Compound	Case	Method	Remark	Result
α-cristobalite SiO2(101) with 4.9 single silanols per nm²	reaction O-MoCl4* + MeOH → O-MoCl3(OMe)* + HCl (co-reactant's ligand exchange; following O-H* + MoCl5 → O-MoCl4* + HCl; the grafted Mo is bonded to one O of the surface), 1.63 nm² cell	transition-state theory on r2SCAN+rVV10	this method missed its lab check on barriers; the products lie above the transition state; the saddle may be that of another motion	log10 of the rate of crossing the barrier in s⁻¹ (from the gas at 1 Torr, per free site, 300 °C) 4.5; log10 of the rate of crossing the barrier in s⁻¹ (from the gas at 1 Torr, per free site, 400 °C) 3.8; log10 of the rate constant of crossing the barrier in s⁻¹ (from the adsorbed state, 100 °C) 4.0; log10 of the rate constant of crossing the barrier in s⁻¹ (from the adsorbed state, 200 °C) 5.8; log10 of the rate constant of crossing the barrier in s⁻¹ (from the adsorbed state, 300 °C) 6.9; log10 of the rate constant of crossing the barrier in s⁻¹ (from the adsorbed state, 400 °C) 7.8
a-InGaZnO4 obtained at a quenching rate of 270 K ps⁻¹	In atom (bonded to 5 O; 3.94 Å from the defect) at an O vacancy holding two H (charge 0; as two H on metals; the missing O was bonded to 2 In and 2 Zn; nearest metals Zn at 1.8 Å, Zn at 2.0 Å, In at 2.2 Å, Ga at 3.4 Å and Ga at 3.5 Å)	LAK on r2SCAN geometries	such values missed their lab check, which had only other elements; a learned potential made the glass; includes a lasting rearrangement of the glass	quadrupole coupling C_Q of ¹¹⁵In 333 MHz